Simulation summary

Q: What does DFT-PBEsol give for vanadium atoms randomly occupying rhodium lattice sites in Rh (space group Fm-3m) (concentration of 12.0 per 100 host sites)?
A: The density is 12.0 g cm⁻³ and the ΔV/V_0 vs. the defect-free crystal with equal site count (uncertainty ≥ 0.5 percentage points) is -0.6 %.

Task: estimate the DFT-PBEsol result for a random distribution of Pd on the W sublattice of W (space group Im-3m) (concentration of 12.0 per 100 host sites).
Answer: density 18.8 g cm⁻³ and ΔV/V_0 vs. the defect-free crystal with equal site count (uncertainty ≥ 0.5 percentage points) -0.5 %

Task: estimate the rev-vdW-DF2 result for solid Ga(iPr-guan)2Cl (hypothetical molecular crystal built by substitution into the Al analogue's structure, P21/c, 4 f.u. per primitive cell).
Answer: density 1.282 g cm⁻³ and lattice parameter along the unique axis 9.574 Å

Task: estimate the r2SCAN+rVV10 result for polar orthorhombic (Pca21) HfO2 with Mg on 6.25% of the cation sites and Nb on 12.5% of the cation sites (cell and ions relaxed to zero stress, single Hf26Nb4Mg2O64 SQS cell).
Answer: density 9.642 g cm⁻³ and effective phonon frequency of the polar modes 303 cm⁻¹

Q: What does rev-vdW-DF2 give for solid Cr(C2HF2N)(CO)5 (C2HF2N has SMILES [C-]#[N+]C(F)F) (crystal of discrete molecules packed in P-1, 2 f.u. in the primitive cell)?
A: The density is 1.888 g cm⁻³ and the lowest zone-center optical phonon frequency is 31 cm⁻¹.

Q: What does rev-vdW-DF2 give for solid Sr(diglyme)(C2H12B2N)2 (C2H12B2N has SMILES [BH3-][N+]([BH3-])(C)C) (molecular crystal, space group Pnma, 4 formula units per primitive cell, hypothetical structure by analogy with the calcium compound)?
A: The density is 1.163 g cm⁻³, the min(a, b, c) is 10.208 Å, the middle lattice constant is 11.134 Å and the length of the longest crystallographic axis is 18.353 Å.

Q: What does DFT-PBEsol give for a random distribution of Ir on the Ni sublattice of NiSi (space group Pnma) (defect-to-lattice-site ratio 3.1:100, corresponding to 6% of the nickel positions)?
A: The density is 6.58 g cm⁻³ and the ΔV/V_0 vs. the defect-free crystal with equal site count (uncertainty ≥ 0.5 percentage points) is 1.4 %.

Q: What does r2SCAN+rVV10 give for the tetragonal (P42/nmc) phase of ZrO2 with cation-site Y on 6.25% of cation sites and anion-site H on 3.12% of anion sites (cell and ions relaxed to zero stress, single Zr30Y2O62H2 SQS cell)?
A: The density is 6.011 g cm⁻³ and the effective phonon frequency of the polar modes is 223 cm⁻¹.

Task: estimate the r2SCAN+rVV10 result for wurtzite GaN with 8.33% Be and 8.33% Hf on the cation sublattice (cell and ions relaxed to zero stress, single Ga40Be4Hf4N48 SQS cell).
Answer: density 6.445 g cm⁻³, effective frequency of polar phonons polarized perpendicular to c 546 cm⁻¹ and effective polar phonon frequency parallel to c 503 cm⁻¹

Task: estimate the rev-vdW-DF2 result for solid Os(C5Me5)(C10H11) (C10H11 has SMILES [CH2-]C(C)=Cc1ccccc1) (hypothetical molecular crystal built by substitution into the Ru analogue's structure, P21/c, 4 f.u. per primitive cell).
Answer: density 1.861 g cm⁻³ and lattice parameter along the unique axis 7.102 Å

Q: What does r2SCAN+rVV10 give for tetragonal (P42/nmc) ZrO2 with La on 9.38% of the cation sites and V on 9.38% of the cation sites (stress-free, one quasi-random Zr26La3V3O64 cell) (remark: the tetragonal cell is distorted, and is tetragonal only on average)?
A: The density is 5.935 g cm⁻³ and the effective phonon frequency of the polar modes is 249 cm⁻¹.

Task: estimate the r2SCAN+rVV10 result for monoclinic (P21/c) Hf0.75Zr0.25O2 with Ge on 3.12% of the cation sites (stress-free, one quasi-random Hf23Zr8GeO64 cell).
Answer: density 8.950 g cm⁻³ and effective phonon frequency of the polar modes 346 cm⁻¹

Task: estimate the rev-vdW-DF2 result for solid Zr(C15H27N2)(C7H7) (C15H27N2 has SMILES CC(C)(C)c1nc(C(C)(C)C)c(C(C)(C)C)[n-]1, C7H7 has SMILES C1=CC=C[CH-]C=C1) (molecular crystal, space group P21/c, 4 formula units per primitive cell).
Answer: density 1.331 g cm⁻³ and lattice parameter along the unique axis 25.258 Å

Q: What does r2SCAN+rVV10 give for m-HfO2 (P21/c) with 3.12% N and 3.12% H on the anion sublattice (σ = 0, Hf32O60N2H2 supercell)?
A: The density is 10.132 g cm⁻³ and the effective phonon frequency of the polar modes is 360 cm⁻¹.

Q: What does r2SCAN+rVV10 give for monoclinic (P21/c) ZrO2 with Ho on 6.25% of the cation sites and compensating vacancies on 1.56% of the O sites (stress-free, one quasi-random Zr30Ho2O63 cell)?
A: The density is 5.952 g cm⁻³ and the effective phonon frequency of the polar modes is 345 cm⁻¹.

Task: estimate the DFT-PBEsol result for a random distribution of Ag on the Ti sublattice of TiSi2 (space group Fddd) (defect-to-lattice-site ratio 6.2:100, corresponding to 19% of the titanium positions).
Answer: density 4.53 g cm⁻³ and ΔV/V_0 vs. the defect-free crystal with equal site count (uncertainty ≥ 0.5 percentage points) 2.2 %